Computed values

According to GGA-PBEsol, Ta4VMn5 (P4/mmm) has a lowest zone-centre optic mode frequency (negative when imaginary) of 50.99 cm^-1.
At the r2SCAN meta-GGA level, a neutral Hf_i center in Tl2PbHfSe4 (C2/c) (32-atom supercell, referenced to the pure elements) shows a defect formation energy of 2.40 eV.
According to GGA-PBEsol, a Co_Ni center (site 1 of 2) in FePdNi6 (P-6m2) (substitution level 1/18) has an energy of substitution of -0.01 eV.
According to r2SCAN+D3(BJ)-ATM, a Rh_Sn center in ilmenite CdSnO3 (substitution level 1/8) has a net μ_spin per cell of 1 μ_B.
At the GGA-PBEsol level, Mn3B2 (P4/mbm) shows a density of states within about 0.2 eV of the Fermi energy of 0.806 states/eV per atom, a degree of spin polarisation around E_F of 30.50 %, a modulus of rigidity (Hill average) of 173.1 GPa, a VRH-averaged elastic modulus E of 433.2 GPa, a single-crystal elastic constant C11 of 505.9 GPa and a single-crystal elastic constant C12 of 169.3 GPa.
According to r2SCAN meta-GGA, a 2D sheet of ZrSn2S5Se (Cm) (1 monolayer) (remark: doubtful: it includes the strain energy of another functional's geometry) has a ΔH_f of -0.86 eV per atom.
At the r2SCAN meta-GGA level, vanadium at the Ta position in D022 TaAl3 (I4/mmm) (substitution level 1/9) shows a cell length a of 3.826 Å, a c of 8.481 Å, a mean dopant-site bond length (CN = 12) of 2.780 Å and a change in average atomic volume of -0.756 %.
At the LDA (VWN) level, Ba2SrPd (Immm) (remark: doubtful) shows an average Fermi velocity of 2.882 10⁵ m/s.
At the r2SCAN+rVV10 level, a neutral V_I center (next to 4 Na and 2 Rb) in ordered Rb0.2Na0.8I (C2/m) (30-atom simulation cell) shows a net μ_spin per cell of 1 μ_B and a highest spin moment of any atom of 0.037 μ_B.
According to PET-OMAD-S (machine-learned potential), ordered AlP0.5Sb0.5 (Pmn2_1) has a B_0 of 64 GPa.
At the r2SCAN meta-GGA level, a Rh_Co center (site 5 of 5) in Co5Ni3Ag2 (P3m1) (with 20% rhodium) shows a cell length a of 2.605 Å, a c of 21.27 Å, a mean dopant-site bond length (CN = 12) of 2.587 Å and a change in average atomic volume of 3.411 %.
According to GGA-PBEsol, an Y_Ir center (site 2 of 2) in FeIr3 (P4/mmm) (substitution level 1/24) has a cell length a of 3.796 Å, a c of 3.789 Å, a mean dopant-site bond length (CN = 12) of 2.766 Å and a change in average atomic volume of 2.181 %.
According to GGA-PBEsol, a Zn_Pd center in CaMgPd2Si2 (P-3m1) (substitution level 1/18) has an energy of substitution of 1.16 eV.
According to TASK, a neutral Sr_i center in Sr3MoO6 (R-3) (40-atom simulation cell) has a net μ_spin per cell of 1.998 μ_B and a highest spin moment of any atom of 0.855 μ_B.
According to HSE06 hybrid DFT, a Ti_In center in ordered In0.5Ga0.5P0.75As0.25 (Amm2) (substitution level 1/8) has a calculated E_LUMO − E_HOMO of 1.495 eV, a net μ_spin per cell of 1 μ_B and a highest spin moment of any atom of 0.838 μ_B.
According to HSE06 hybrid DFT, ZnHfN2 (P3m1) has a calculated minimum direct band gap of 3.682 eV.